With transition-state theory on r²SCAN+rVV10, we obtain for one CH4 molecule in amorphous organosilicate dielectric (SiCOH) containing one -CH3 group per silicon atom (simulated as Si22C22O33H66) (diffusion bottleneck in a single cell, its center 2.01 Å from the closest atom of the guest-free glass, closest contact d(H···H) = 2.11 Å) (remark: not checked against measurements; the glass is a bond-switching model; what the saddle joins is unconfirmed; a lower path may be missing; the top is approximate, as no saddle converged; uncertain by an order of magnitude or more; a real film may be far more permeable) a log₁₀[P/(mol m⁻¹ s⁻¹ Pa⁻¹)] (that cell, dilute gas, 25 °C) of -16.3, a log₁₀[P/(mol m⁻¹ s⁻¹ Pa⁻¹)] (that cell, dilute gas, 200 °C) of -15.4 and a log₁₀[P/(mol m⁻¹ s⁻¹ Pa⁻¹)] (that cell, dilute gas, 400 °C) of -14.9. With RPBE on rescaled r²SCAN geometries, we obtain for a free-standing 0.43 nm thick (100) film of Mo2N (molybdenum nitride) in I4_1/amd, tetragonal (thickness 2 ML, temperature 300 K, current direction [001]) (remark: not checked against measurements) a ballistic conductance per width G/W at -0.2 eV relative to the Fermi level of 4.24 G₀/nm, a ballistic conductance per width G/W at -0.1 eV relative to the Fermi level of 5.29 G₀/nm, a ballistic conductance per width G/W at +0.1 eV relative to the Fermi level of 5.11 G₀/nm and a ballistic conductance per width G/W at +0.2 eV relative to the Fermi level of 4.82 G₀/nm. With a collision-limit estimate on PBE0-D3(BJ), we obtain for the gas-phase reaction V(OiPr)4 → V(OiPr)3 + OiPr (remark: not checked against measurements) a log10 of an upper bound on the high-pressure rate constant in s⁻¹ at 200 °C of -16.1, a log10 of an upper bound on the high-pressure rate constant in s⁻¹ at 300 °C of -9.5 and a log10 of an upper bound on the high-pressure rate constant in s⁻¹ at 400 °C of -4.9. Calculations on gaseous MoO2I2 with PBE0-D3(BJ) yield an interatomic distance between the central molybdenum atom and the oxygen atom of the ligand of 1.662 Å, an interatomic distance between the central molybdenum atom and the iodine atom of the ligand of 2.599 Å, a q_IAO of the central Mo of 1.37 e and a QTAIM charge on the central Mo of 2.20 e.